Computed values

According to r²SCAN, an O atom (bonded to 2 In and 1 Ga; 3.99 Å from the defect) at an O vacancy holding two H (charge +2; as one H on metal and a hydroxyl; the missing O was bonded to 1 Ga and 2 Zn; nearest metals Ga at 1.8 Å, Zn at 2.5 Å, Zn at 2.8 Å, In at 3.1 Å and Ga at 3.7 Å) in low-density amorphous structure of InGaZnO4 at 4.75 grams per cubic centimetre (remark: such values missed their lab check; a learned potential made the glass) has a quadrupole coupling C_Q of ¹⁷O of 4.49 MHz and a field-gradient asymmetry η of 0.72.
According to HSE06 on r2SCAN geometries, an O atom (bonded to 4 In; 2.72 Å from the defect) at an O vacancy holding two H (charge +2; as one H on metal and a hydroxyl; the missing O was bonded to 4 In; nearest metals In at 2.1 Å, In at 2.5 Å, In at 2.8 Å, In at 2.9 Å and In at 3.5 Å) in am-In2O3 (remark: such values missed their lab check; a learned potential made the glass) has a quadrupole coupling C_Q of ¹⁷O of 3.04 MHz.
At the r²SCAN level, an O atom (bonded to 2 Ga and 1 Zn; 2.85 Å from the defect) (the lower in coupling of 2 such) at an O vacancy holding two H (charge 0; as two H on metals; the missing O was bonded to 3 Ga; nearest metals Ga at 1.6 Å, Ga at 2.2 Å, Ga at 3.1 Å, Zn at 3.2 Å and Ga at 3.3 Å) in amorphous Ga-Zn oxide (Ga:Zn = 2:1) (remark: such values missed their lab check; a learned potential made the glass) shows a quadrupole coupling C_Q of ¹⁷O of 3.18 MHz and a field-gradient asymmetry η of 0.19.
According to r²SCAN, an O atom (bonded to 3 Ga and 1 Zn; 3.35 Å from the defect) at interstitial H (charge -1; as a hydroxyl; nearest metals Ga at 2.3 Å, Ga at 2.4 Å, Ga at 2.4 Å, Ga at 2.9 Å and Ga at 3.0 Å) in amorphous Ga-Zn oxide (Ga:Zn = 5:1) (remark: such values missed their lab check; a learned potential made the glass; metals trap two of the electrons, and in HSE06 such forms are almost never as stable as charge +1) has a quadrupole coupling C_Q of ¹⁷O of 4.58 MHz and a field-gradient asymmetry η of 0.66.
According to HSE06 on r2SCAN geometries, an O atom (bonded to 3 Ga; 3.28 Å from the defect) at interstitial H (charge -1; as a hydroxyl; nearest metals Ga at 2.4 Å, Ga at 2.6 Å, Ga at 2.7 Å, Ga at 2.8 Å and Ga at 2.9 Å) in amorphous Ga2O3 (remark: such values missed their lab check; a learned potential made the glass; metals trap two of the electrons, and in HSE06 such forms are almost never as stable as charge +1; includes a lasting rearrangement of the glass) has a quadrupole coupling C_Q of ¹⁷O of 4.67 MHz.
According to LAK on r2SCAN geometries, an O atom (bonded to 1 In and 2 Ga at 1.85 to 2.19 Å) in amorphous oxide with a metal composition of In:Ga:Zn = 1:2:1 (quenched sample no. 3, free of defects) (remark: such values missed their lab check; a learned potential made the glass) has a quadrupole coupling C_Q of ¹⁷O of -4.56 MHz.
At the r²SCAN level, an O atom (bonded to 2 Ga and 1 Zn; 3.93 Å from the defect) at an O vacancy holding one H (charge +1; as H on metal; the missing O was bonded to 1 Ga and 3 Zn; nearest metals Ga at 1.7 Å, Zn at 2.1 Å, Zn at 2.4 Å, Zn at 2.8 Å and Zn at 3.3 Å) in amorphous oxide with a metal composition of In:Ga:Zn = 1:3:6 (remark: such values missed their lab check; a learned potential made the glass) shows a quadrupole coupling C_Q of ¹⁷O of 5.00 MHz and a field-gradient asymmetry η of 0.43.
At the HSE06 on r2SCAN geometries level, an O atom (bonded to 1 Ga and 3 Zn; 3.69 Å from the defect) at interstitial H (charge +1; as a hydroxyl; nearest metals Zn at 2.5 Å, Zn at 2.5 Å, Zn at 2.5 Å, Zn at 2.9 Å and Ga at 2.9 Å) in amorphous GaZnO_x (Ga/Zn = 1/2) (remark: such values missed their lab check; a learned potential made the glass) shows a quadrupole coupling C_Q of ¹⁷O of 3.47 MHz.